DFT results

DFT-r2SCAN run on (11-22) Cu5NiCa6As6 surface (P-62m) finished: r2SCAN-calculated energy of nondissociative adsorption of CH4 = -0.18 eV
DFT-r2SCAN run on (010) Ir2SnTe2S surface (Pm) finished: r2SCAN-calculated energy of nondissociative adsorption of CH4 = -0.17 eV
DFT-r2SCAN run on SrTa2O6 (Pnma), (010) surface finished: r2SCAN-calculated energy of nondissociative adsorption of CH4 = -0.21 eV
DFT-r2SCAN run on HfMo2O6 (P21/c), (11-1) surface finished: r2SCAN-calculated energy of nondissociative adsorption of CH4 = -0.47 eV
DFT-r2SCAN run on (001) Hf13Be12Te12 surface (Pmmn) finished: r2SCAN-calculated energy of nondissociative adsorption of CH4 = -0.28 eV
DFT-r2SCAN run on YbNiIn2 (Cmcm), (135) surface finished: r2SCAN-calculated energy of nondissociative adsorption of CH4 = -0.27 eV
DFT-r2SCAN run on (0001) Y5Ge3 surface (P63/mcm) finished: r2SCAN-calculated energy of nondissociative adsorption of CH4 = -0.30 eV
DFT-r2SCAN run on ZrTiGe (P4/nmm), (001) surface finished: r2SCAN-calculated energy of nondissociative adsorption of CH4 = -0.19 eV
DFT-r2SCAN run on (0001) Au8IrNi12Co12 surface (P-3) finished: r2SCAN-calculated energy of nondissociative adsorption of CH4 = -0.16 eV
DFT-r2SCAN run on (0001) Rh5Ge3 surface (P-3m1) finished: r2SCAN-calculated energy of nondissociative adsorption of CH4 = -0.39 eV
DFT-r2SCAN run on (131) CoThGe2 surface (Cmcm) finished: r2SCAN-calculated energy of nondissociative adsorption of CH4 = -0.24 eV
DFT-r2SCAN run on (001) Bi19RhMg20Ca2Na18 surface (P4) finished: r2SCAN-calculated energy of nondissociative adsorption of CH4 = -0.10 eV
DFT-r2SCAN run on (0001) MoIn4Ni8Te8 surface (P63/mmc) finished: r2SCAN-calculated energy of nondissociative adsorption of CH4 = -0.45 eV
DFT-r2SCAN run on (11-21) In3Ir2OsLa3 surface (P-62m) finished: r2SCAN-calculated energy of nondissociative adsorption of CH4 = -0.15 eV
DFT-r2SCAN run on (112) SnIr2TaScTe surface (P-4m2) finished: r2SCAN-calculated energy of nondissociative adsorption of CH4 = -0.29 eV
DFT-r2SCAN run on CaTi2O4 (Cmcm), (130) surface finished: r2SCAN-calculated energy of nondissociative adsorption of CH4 = -0.11 eV
DFT-r2SCAN run on (100) Ga6InNi8Zr surface (P4/mmm) finished: r2SCAN-calculated energy of nondissociative adsorption of CH4 = -0.33 eV
DFT-r2SCAN run on (111) TlLa7 surface (Fm-3m) finished: r2SCAN-calculated energy of nondissociative adsorption of CH4 = -0.18 eV
DFT-r2SCAN run on (10-10) In3Ir2RuLa3 surface (P-62m) finished: r2SCAN-calculated energy of nondissociative adsorption of CH4 = -0.20 eV
DFT-r2SCAN run on (100) Ir4LuB4 surface (P42/n) finished: r2SCAN-calculated energy of nondissociative adsorption of CH4 = -0.39 eV
DFT-r2SCAN run on (0001) WTaSi surface (P-62m) finished: r2SCAN-calculated energy of nondissociative adsorption of CH4 = -0.25 eV
DFT-r2SCAN run on (011) Cu3RhH surface (Imma) finished: r2SCAN-calculated energy of nondissociative adsorption of CH4 = -0.14 eV
DFT-r2SCAN run on (021) AlNiCo3Si3 surface (P1) finished: r2SCAN-calculated energy of nondissociative adsorption of CH4 = -0.19 eV
DFT-r2SCAN run on TiIr4Zn3 (Im-3m), (110) surface finished: r2SCAN-calculated energy of nondissociative adsorption of CH4 = -0.12 eV